Simulation summary

r2SCAN run on Sn3Se2S4, Sn-site Al (AlSn) (site 1 of 2) in a sheet, 1/12 substitution finished: work function = 6.82 eV
PBE run on CoNiSnSi(110) slab in P4mm, No. 99, film 4.5 angstroms in thickness finished: work function = 4.45 eV
r²SCAN+D3(BJ) run on alpha-AgF2 in Pbca, sheet, 2 layers finished: work function = 7.06 eV
WC run on cobalt disilicide, (110)-oriented slab, ≈11-Å-thick layer finished: work function = 4.77 eV
r²SCAN+rVV10 run on hcp technetium(10-10) slab in P63/mmc, No. 194, film 14.1 angstroms in thickness finished: work function = 4.61 eV; vs measured: Tc (P63/mmc): work function = 4.58 eV (polycrystal)
PBE run on PtIr(11-20) slab in R-3m, No. 166, film 8.2 angstroms in thickness finished: work function = 5.17 eV
PBEsol run on CoPdGe2(100) slab in Pmn21, No. 31, film 10.2 angstroms in thickness finished: work function = 4.61 eV
LDA run on VTaC2 in R-3m, (10-10) surface, 3.5 Å film finished: work function = 4.26 eV
PBE run on TiTaNbMo3(010) slab in Cmm2, No. 35, film 4.5 angstroms in thickness finished: work function = 4.20 eV
PBEsol run on L10 AuCu in P4/mmm, (110) surface, 10.0 Å film finished: work function = 4.92 eV
LDA run on β-cobalt(111) slab, film 14.0 angstroms in thickness finished: work function = 5.23 eV; vs measured: Co (fcc, Fm-3m): work function = 5 eV
r2SCAN run on HfNb2VC4(11-20) slab in R3m, No. 160, film 7.9 angstroms in thickness finished: work function = 3.69 eV